{"formula": "(100)-oriented tetragonal magnesium telluride surface", "sg": "P4_2/mnm", "case": "15.5 Å film", "xc": "TASK", "ionization potential (IP) [eV]": 6.50}
{"formula": "(010)-oriented monoclinic Cd2HgS5Zn2 surface", "sg": "Cm", "case": "4.0 Å film", "xc": "HSE06", "ionization potential (IP) [eV]": 6.51}
{"formula": "monoclinic Hf3S4SeTe", "sg": "Cm", "case": "2D sheet, 1 layer", "xc": "HSE06+D3", "ionization potential (IP) [eV]": 5.51}
{"formula": "HgZn2Te3", "sg": "Cc", "case": "(010) surface, 19.8 Å film", "xc": "r2SCAN-L", "ionization potential (IP) [eV]": 5.17}
{"formula": "monoclinic Mo4Se10W", "sg": "Cm", "case": "2D sheet, 1 layer", "xc": "r2SCAN+D3(BJ)", "ionization potential (IP) [eV]": 5.50}
{"formula": "MgZn2S3", "sg": "Cmc21", "case": "(100) surface, 17.4 Å film", "xc": "HISS", "ionization potential (IP) [eV]": 7.56}
{"formula": "(100)-oriented high-pressure uranium trioxide surface", "case": "7.8 Å film", "xc": "PBEsol", "ionization potential (IP) [eV]": 7.39}
{"formula": "(110)-oriented cubic Cs2F6GaRb surface", "sg": "Fm-3m", "case": "9.7 Å film", "xc": "rev-vdW-DF2", "ionization potential (IP) [eV]": 7.05}
{"formula": "(110)-oriented orthorhombic KSe3Tl surface", "sg": "Cmc2_1", "case": "12.0 Å film", "xc": "PBEsol", "ionization potential (IP) [eV]": 4.67}
{"formula": "Rb2MgClBr3", "sg": "Immm", "case": "(100) surface, 5.0 Å film", "xc": "HSE12+SOC", "ionization potential (IP) [eV]": 6.79}
{"formula": "(11-20)-oriented rhombohedral AuBa2BrO2 surface", "sg": "R-3m", "case": "8.6 Å film", "xc": "HSE06", "ionization potential (IP) [eV]": 4.37}
{"formula": "ScAgTe2O8", "sg": "Cmmm", "case": "(010) surface, 7.1 Å film", "xc": "mBEEF", "ionization potential (IP) [eV]": 6.13}
{"formula": "lithium hafnium chloride", "case": "Cl-site Se (Se(Cl)) in a sheet, 1 in 24", "xc": "PBEsol", "ionization potential (IP) [eV]": 6.48}
{"formula": "orthorhombic GeSSe3Zr", "sg": "Cmc2_1", "case": "2D sheet, 2 layers", "xc": "HSE06+D3", "ionization potential (IP) [eV]": 5.43}
{"formula": "(10-10)-oriented hexagonal strontium nickelate surface", "sg": "P6_3mc", "case": "18.5 Å film", "xc": "r2SCAN", "ionization potential (IP) [eV]": 4.48}
{"formula": "(010)-oriented monoclinic Al5As2P2Sb surface", "sg": "Cm", "case": "6.0 Å film", "xc": "r2SCAN", "ionization potential (IP) [eV]": 5.56}
{"formula": "(010)-oriented monoclinic GaN4ScY2 surface", "sg": "C2/m", "case": "6.5 Å film", "xc": "r2SCAN", "ionization potential (IP) [eV]": 3.35}
{"formula": "(100)-oriented tetragonal AlAs5Ga2In2 surface", "sg": "I-4m2", "case": "8.2 Å film", "xc": "PBEsol", "ionization potential (IP) [eV]": 4.96}
{"formula": "ScHfTaO6", "sg": "P42nm", "case": "(100) surface, 7.2 Å film", "xc": "HSEsol", "ionization potential (IP) [eV]": 8.77}
{"formula": "Y2Ge3N4O3", "sg": "P-421m", "case": "(100) surface, 11.7 Å film", "xc": "r2SCAN+D3(BJ)", "ionization potential (IP) [eV]": 5.52}
{"formula": "monoclinic GeSe2Sn", "sg": "P2_1/c", "case": "2D sheet, 1 layer", "xc": "LDA", "ionization potential (IP) [eV]": 4.82}
{"formula": "(010)-oriented monoclinic Al3As2InP2 surface", "sg": "Cm", "case": "4.0 Å film", "xc": "r2SCAN+D3(BJ)", "ionization potential (IP) [eV]": 5.94}
{"formula": "(100)-oriented monoclinic AgHgRbTe2 surface", "sg": "C2/m", "case": "13.7 Å film", "xc": "mBEEF", "ionization potential (IP) [eV]": 4.18}
{"formula": "CaSn2Te3", "sg": "Immm", "case": "(100) surface, 11.2 Å film", "xc": "HSE03", "ionization potential (IP) [eV]": 4.21}
{"formula": "monoclinic S4Sb6Te5", "sg": "C2/m", "case": "2D sheet, 2 layers", "xc": "LDA", "ionization potential (IP) [eV]": 5.28}
{"formula": "(11-20)-oriented trigonal As2Ca2Ra surface", "sg": "P-3m1", "case": "12.2 Å film", "xc": "HISS+SOC", "ionization potential (IP) [eV]": 4.02}
{"formula": "(110)-oriented tetragonal In2N5Sc2Y surface", "sg": "I4/mmm", "case": "4.6 Å film", "xc": "vdW-DF3-opt2", "ionization potential (IP) [eV]": 3.94}
{"formula": "(11-20)-oriented rhombohedral calcium hafnate surface", "sg": "R-3", "case": "8.3 Å film", "xc": "AM05", "ionization potential (IP) [eV]": 5.81}
{"formula": "AsS2", "sg": "C2", "case": "sheet, 1 layer", "xc": "optB86b-vdW", "ionization potential (IP) [eV]": 5.82}
{"formula": "cubic Rb3Bi", "sg": "Fm-3m", "case": "(110) surface, 15.8 Å film", "xc": "HSE06", "ionization potential (IP) [eV]": 2.68}
{"formula": "InGa2AlO6", "sg": "C2/c", "case": "(001) surface, 10.4 Å film", "xc": "r2SCAN+rVV10", "ionization potential (IP) [eV]": 6.92}
{"formula": "(11-20)-oriented rhombohedral CKNO surface", "sg": "R3m", "case": "12.5 Å film", "xc": "r2SCAN", "ionization potential (IP) [eV]": 5.80}